formula  symmetry  system  theory  remark  result
orthorhombic intermetallic Mo5RuPtAl  Pmm2, no. 25  Ni incorporated on the Pt sublattice (Ni_Pt), 1 in every 4 substituted  hybrid DFT (HSE06)  -  substitution energy 0.93 eV
tetragonal intermetallic CuIn5 (100) surface  I4/mcm, no. 140  10.4 Å thick film  DFT (PBEsol)  -  surface formation energy 0.61 J/m^2
orthorhombic cesium iron fluoride CsFeF4  Pbcm, no. 57  Co incorporated on the Fe sublattice (Co_Fe), x_Co = 12.5%  hybrid DFT (HSE06)  not the ground state; doubtful  calculated max. energy gap near EF 3.370 eV
Ru2Co5Ni3  P3m1  Fe substituting for Co (next to 9 Co and 3 Ru), 20% Fe  hybrid DFT (HSE06)  -  density of electronic states g(E) within roughly 0.4 eV on either side of the Fermi level 0.530 states/eV per atom; DOS spin polarization near EF -41.94 %; maximum spin magnetic moment on a single atom 3.322 μB
tetragonal In2SbBi  P-4m2, no. 115  Al incorporated on the In sublattice (Al_In), 1 in every 16 substituted  DFT (r2SCAN)  -  substitution energy 0.10 eV
rhombohedral indium gallium aluminum oxide InGaAl2O6  R3m, no. 160  Si incorporated on the In sublattice (Si_In), 1 in every 4 substituted  vdW-DF3-opt1  doubtful  substitution energy -1.60 eV
monoclinic rubidium cadmium zinc sulfide Rb2CdZn2S4  C2/m, no. 12  -  DFT (PBEsol)  -  Debye temperature from elastic wave velocities 223.8 K
monoclinic ordered Cs0.2K0.8H  C2/m, no. 12  -  WC  -  calculated smallest valence-to-conduction band gap at the same k-point 2.861 eV
orthorhombic Hg3MgSe2Te2  Pmm2, no. 25  Sb incorporated on the Se sublattice (Sb_Se) (next to 4 Hg), 1 in every 8 substituted  hybrid DFT (HSE06)  -  substitution energy 1.47 eV
tetragonal intermetallic NbAu2Zn3  P4/mmm, no. 123  -  r2SCAN-L  -  density of electronic states g(E) within roughly 0.4 eV on either side of the Fermi level 0.400 states/eV per atom
monoclinic ordered Ge2.5Si1.5C3  Cm, no. 8  Al incorporated on the Si sublattice (Al_Si) (site 3 of 3), 1 in every 9 substituted  MACE-MPA-0 (machine-learned potential)  -  substitution energy -1.01 eV
cubic intermetallic PtZn7  Fm-3m, no. 225  Ga incorporated on the Pt sublattice (Ga_Pt), 1 in every 4 substituted  HSE12  -  density of electronic states g(E) within roughly 0.4 eV on either side of the Fermi level 0.254 states/eV per atom